Calculated properties

aluminum-doped Hf0.5Zr0.5O2 in the polar Pca2_1 phase, Al on 6.25% of cation sites with compensating V_O on 1.56% of O sites, (111) film at +1% biaxial strain, one quasi-random Hf15Zr15Al2O63 cell; r2SCAN+rVV10; mean Z* of Al: 3.35 e; mean Z* of Hf: 5.20 e; mean Z* of Zr: 5.28 e; mean Z* of O: -2.60 e
(0001)-oriented β-Si3N4 with 6.0 NH2 and 6.0 NH surface species per nm², band of the antisymmetric N-H stretch of weakly hydrogen-bonded NH2 bonded to Si (2 modes per cell) at the reacting site after the step N-H* + Hf(MeCp)2Me(OMe) → N-Hf(MeCp)2(OMe)* + CH4, 1.5 nm² cell; r2SCAN+rVV10 (remark: such values missed their lab check in r2SCAN+rVV10; the product may have lower forms); intensity-weighted band centre (harmonic): 3594 cm^-1; harmonic wavenumber ν̃ of the deuterated analogue (D instead of H): 2649 cm^-1
α-cristobalite SiO2(101) surface with 4.9 single silanol groups per nm², band of the Hf-Cl stretch of Cl bonded to Hf (one mode per cell) at the reacting site after the step O-HfCl3* + NH3 → O-HfCl2(NH2)* + HCl (earlier: HfCl4 binds at O-H and loses Cl as HCl), 1.6 nm² cell; rev-vdW-DF2 (remark: the product may have lower forms); mean internuclear distance r of the bonds taking part in the stretch: 2.337 Å
bare Ru(0001), C atom (bonded to 3 H and C; one of 3 alike) of intact adsorbed NEt3, coverage 0.99 per nm²; RPBE ΔSCF on r2SCAN+rVV10 geometries (remark: not checked against measurements; the hole is probably overscreened in this small cell; a charge-transfer final state, so the main line may lie higher); core-level C 1s binding-energy shift (relative to C bonded to 3 H and C in gaseous NEt3, after adding the adsorbate-free surface's work function): 0.12 eV
β-Ga2O3 (C2/m) with Si on 2.5% of the Ga sites (9.5×10²⁰ cm⁻³), periodic array of neutral dopants, site beside 4 O, at the undoped r2SCAN lattice, site symmetry m; r2SCAN meta-GGA (remark: not checked against measurements); mean nearest-neighbour distance of silicon: 1.653 Å; shortest distance from Si to an atom in its first coordination shell: 1.647 Å; longest bond distance from Si to its first coordination shell: 1.659 Å; off-site displacement of the silicon atom: 0.02 Å; average first-nearest-neighbor (1NN) distance at the host site prior to substitution: 1.847 Å
amorphous HfO2 with 6.7×10¹⁴ OH/cm², reaction [C4H4N]* + HfCp(NMe2)3 → NMe2* + [C4H4N]Hf(C5H5)(NMe2)2 (HfCp(NMe2)3 = (cyclopentadienyl)tris(dimethylamido)hafnium) at a full inhibitor layer of pyrrole (bound by pyrrole + OH* → C4H4N* + H2O; 3.3 per nm²), less one molecule per cell,, 1.19 nm² cell, gas at 10 Pa; transition-state theory on r2SCAN+rVV10 (remark: not checked against measurements; one patch of a glass that a learned potential made; with estimated vibrations); −kB d ln k_des/d(1/T) of the gaseous product at 250 °C: 1.14 eV; base-10 logarithm of the Arrhenius A factor for release of the gaseous product from the surface, in s⁻¹, at 250 °C: 20.3; 250 °C desorption rate constant of the gaseous product, as log10(k/s⁻¹): 9.4
clean Mo(110) surface, reaction SiH3(NiPr2) → SiH2(NiPr2)* + H* (SiH3(NiPr2) = (diisopropylamino)silane), 1.12 nm² cell; RPBE//r2SCAN+rVV10 (remark: not checked against measurements); final-state energy with products adsorbed, relative to reactants at infinite separation: -2.11 eV
wurtzite GaN in P63mc, Mg on Ga's site, charge -1, no free-carrier scattering, 1e20 defects/cm³, averaged over directions; HSE06 (partly with r2SCAN force constants) + T-matrix and Boltzmann transport (remark: the same calculation in r2SCAN missed its lab check on dopants that give free carriers; the defect's scattering is probably a little low); κph at T = 200 K: 268 W/(m·K); κph at T = 400 K: 125 W/(m·K); κph at T = 600 K: 83.0 W/(m·K)
NiSi (nickel monosilicide) in Pnma, MnP-type structure, axes b < a < c, in biaxial tension in (010), equal strains in the plane, free along its normal; r2SCAN meta-GGA; strain energy Es at biaxial strain ε = 4%: 12.4 meV atom⁻¹; strain energy Es at biaxial strain ε = 6%: 24.1 meV atom⁻¹; strain energy Es at biaxial strain ε = 8%: 41.1 meV atom⁻¹; strain energy Es at biaxial strain ε = 10%: 65.4 meV atom⁻¹; strain energy Es at biaxial strain ε = 12%: 100.0 meV atom⁻¹; strain energy Es at biaxial strain ε = 14%: 144.4 meV atom⁻¹
the gas-phase dissociative ionization e⁻ + TeOF2 → TeF2 + O⁺ + 2 e⁻; B2GP-PLYP-D3(BJ)//ωB97X-D3(BJ) (remark: not checked against measurements); thermodynamic threshold (T = 0 K): 17.99 eV
clean W(110) surface, bis(cyclopentadienyl)ruthenium adsorbed, 1.13 nm² cell; transition-state theory on rev-vdW-DF2//r2SCAN+rVV10 (remark: this method missed its lab check on desorption; crowded by its periodic images; the adsorbed molecule has a nearly broken bond); Arrhenius desorption activation energy of the intact molecule at 250 °C: 3.16 eV; lg(k_des/s⁻¹), molecular desorption, T = 150 °C: -19.7; lg(k_des/s⁻¹), molecular desorption, T = 250 °C: -12.4; lg(k_des/s⁻¹), molecular desorption, T = 350 °C: -7.6; lg(k_des/s⁻¹), molecular desorption, T = 450 °C: -4.1
bare amorphous InGaZnO4 substrate, Cl atom (bonded to Si; Cl-Si 2.08 Å) of intact adsorbed SiCl4, coverage 0.86 per nm²; r2SCAN ΔSCF on r2SCAN+rVV10 geometries (remark: not checked against measurements; one small patch, and a learned potential made the glass; at best metastable, as a reacted form is lower); Cl 2p3/2 binding energy minus that of Cl bonded to Si in gaseous SiCl4: -1.99 eV; Cl 2p3/2 binding-energy shift excluding final-state relaxation, relative to Cl bound to Si in gaseous SiCl4: -0.79 eV; final-state contribution to the Cl 2p3/2 core-level shift relative to Cl bonded to Si in gas-phase SiCl4: -1.20 eV
1H-MoS2 monolayer, free-standing, with one top-side S point vacancy and one Cs atom; rev-vdW-DF2 on r2SCAN+rVV10 geometries (remark: the same calculation in r2SCAN+rVV10 missed its lab check); E_bind at the most favourable binding site, free-atom reference, positive when bound: 2.88 eV; relative energy of the permeation transition state (reference: isolated atom): 8.65 eV; ΔE at the most stable site, relative to an adatom on the defect-free sheet: -1.04 eV; energy of the penetration transition state referenced to the adatom on the pristine sheet: 10.49 eV
Si (elemental silicon) in Fd-3m, (111) cleavage through a layer of substitutional Te on Si sites, 1.95 Te per nm² or 1 per 4 primitive cells of the plane, neutral cell, cut between atomic planes 2.36 Å apart, with Te on the relaxed surface after cleaving; r2SCAN meta-GGA (remark: may depend on the slab's thickness; may be a surface state); ionization energy from the highest occupied level of the Te-containing surface: 5.27 eV
Au(111) with 0.9 Br per nm² on its terrace, etch step *AuBr + *Br → AuBr2(g) (the Au is an adatom, and takes Br from the terrace), 1.16 nm² cell; r2SCAN+rVV10 (remark: not checked against measurements; a higher saddle may lie on the way; the open-shell product is less sure); overall activation barrier including product desorption (maximum energy increase from any state to a subsequent one): 3.06 eV
aqueous [Pd(OH)6]²⁻, octahedral, singlet; ωB97M-V/SMD//B3LYP-D4 with no outer waters; Pd-OH bond order (Wiberg): 0.43